Computed values

| compound | space group | case | functional | result |
|---|---|---|---|---|
| ordered Zr2.5Ti2.5Ge3 | Amm2, No. 38 | arsenic incorporated on the germanium sublattice (site 1 of 4), 1 out of 12 | DFT (r2SCAN) | lattice constant a 5.358 Å; lattice constant b 13.44 Å; lattice constant c 7.896 Å; mean distance from the doped site to its 11 nearest neighbours 2.833 Å; change in volume per atom -0.155 % |
| NaPrTiO4(100) surface | P4/nmm, No. 129 | 7.4 Å thick layer | PET-OMat-S (machine-learned potential) | surface energy 0.80 J/m2 |
| Sc4InAlN6 | P3m1, No. 156 | tin incorporated on the indium sublattice, 1 out of 4 | hybrid DFT (HSE06) | calculated widest gap near the Fermi level 1.508 eV; calculated gap between filled and empty levels 0.000 eV |
| Ta4Nb4CN3 | P3m1, No. 156 | - | hybrid DFT (HSE06) | density of states within about 0.4 eV of the Fermi level 0.327 states/eV per atom |